crystal; space group; system; method; remark; result
Sb4S3Se2Te; P3m1, No. 156; uniaxially strained by -1.5% along [1-100]; r2SCAN meta-GGA; -; calculated minimum direct energy gap 0.612 eV
C6H2B2Cl2O4; P-1, No. 2; P = 2 GPa; HSE06+D3(BJ); -; calculated minimum direct energy gap 4.456 eV
zirconium(IV) molybdate; C2/m, No. 12; uniaxially strained by +1.6% along [001], zero transverse strain; vdW-DF-cx; -; calculated minimum direct energy gap 2.954 eV
C20H28I2O4; P21/c, No. 14; -; HSE06+D3(BJ); -; "calculated minimum direct energy gap 4.725 eV; Hill shear modulus 4.49 GPa; Hill-averaged Young's modulus 11.47 GPa; isotropic Poisson ratio (VRH) 0.279"
C48H20Cl4; P-1, No. 2; P = 2 GPa; HSE06+D3(BJ); doubtful: the cell isn't fully relaxed; calculated minimum direct energy gap 2.728 eV
Ag2HgSnSTe3; Cm; -0.8% biaxial strain in the (010) plane; HSE06 hybrid DFT; -; calculated minimum direct energy gap 0.452 eV
AlGaIn2N4; Imm2, No. 44; -; HSE06 hybrid DFT; -; calculated minimum direct energy gap 1.713 eV
C6Br4S4; P21/c; -; DD-r²SCANH; -; calculated minimum direct energy gap 3.098 eV
BeHg3S4; P-43m; +2.4% biaxial strain in the (001) plane, other dimensions held; M06-SX; -; calculated minimum direct energy gap 1.516 eV
C9H4Cl3IO; P-1; at 3 GPa; MN15; -; calculated minimum direct energy gap 6.008 eV
MgSnPbTe3; Imm2, No. 44; +3% (100) biaxial strain; HSE06 hybrid DFT; -; "calculated minimum direct energy gap 1.222 eV; E(ε) − E(0) 13.57 meV per atom; average in-plane stress (σxx + σyy)/2 (tensile > 0) 2.215 GPa"
Rb3TcO4; I-42m; -1% uniaxial strain along [100]; HSE06 hybrid DFT; -; "calculated minimum direct energy gap 2.601 eV; E(ε) − E(0) 0.329 meV per atom; uniaxial stress σ (positive in tension) -0.443 GPa"